Ag2HgGeTe3S (Cm), (110) facet, half a layer of Te termination above Ag, from the bulk band edges; HSE; ionization energy 5.8 eV
AgSiF5 (C2/c), (110) facet, 2 F termination above Si, from the bulk band edges; HSE; ionization energy 8.9 eV
BaAl2O4 (P212121), (001) surface, ending in Al2O3 over Al2O3, from the bulk band edges; HSE; ionization energy 7.7 eV
GeNTe (C2/m), (001) facet, N termination above N, from the bulk band edges; r2SCAN+rVV10; ionization energy 4.0 eV
M-YTaO4 (C2/c), (110) facet, YO termination above O, from the bulk band edges; r²SCAN; ionization energy 5.6 eV
Na2ZrGe2O7 (P-1), (001) facet, NaO termination above GeO2, from the bulk band edges; HSE; ionization energy 7.9 eV
ordered ZnSn0.5Si0.5P2 (I-4), (001) facet, half a layer of ZnSn termination above 2 P, from the bulk band edges; r²SCAN; ionization energy 4.8 eV
La3Au3Bi4 (I-43d), (211) facet, Au termination above Bi, from the bulk band edges; r2SCAN+rVV10; ionization energy 4.7 eV
HgCd2Te3 (Cc), (33-1) facet, HgCd2Te3 termination above HgCd2Te3, from the bulk band edges; HSE; ionization energy 5.6 eV
Ba2NF (R-3m), (0001) facet, half a layer of F termination above Ba, from the bulk band edges; HSE; ionization energy 3.3 eV
CaZnO2 (Pnma), (100) facet, O termination above CaZn, from the bulk band edges; HSE; ionization energy 7.9 eV
BaTiO3 (C222_1), (001) facet, O (out of BaO3) termination above Ti, from the bulk band edges; r²SCAN; ionization energy 8.3 eV